Simulation summary

InAlP2 (P-4m2) containing 1.4×10²¹ Be atoms/cm³ in place of 12.5% of the In atoms, ordered alloy, neutral dopants in a periodic supercell, undoped r2SCAN lattice parameters, without SOC; TASK on r²SCAN geometries (remark: not checked against measurements); Fermi level below the valence band edge 0.285 eV; Fermi level below the conduction band edge 2.877 eV
GaSb:Be (F-43m, N_Be = 2.7×10²⁰ cm⁻³, 1.56% of Ga sites), periodic impurity array (q = 0), undoped r2SCAN+rVV10 latt. params., w/o SOC; LAK on r²SCAN geometries (remark: not checked against measurements); Fermi level below the valence band edge (undoped host with as many holes in jellium) 0.164 eV
InSb:Si (F-43m, N_Si = 4.5×10²⁰ cm⁻³, 3.12% of Sb sites), periodic impurity array (q = 0), undoped r2SCAN+rVV10 latt. params., w/o SOC; TASK on r²SCAN geometries (remark: not checked against measurements); Fermi level below the valence band edge 0.208 eV; Fermi level below the conduction band edge 0.621 eV
Mg-doped GaAlAs2 (P-4m2, 3.12% of Ga sites substituted, 3.4×10²⁰ cm⁻³), ordered alloy, neutral dopants in a periodic supercell, undoped r2SCAN lattice parameters, without SOC; LAK on r²SCAN geometries (remark: not checked against measurements); Fermi level below the valence band edge 0.112 eV; Fermi level below the conduction band edge 1.926 eV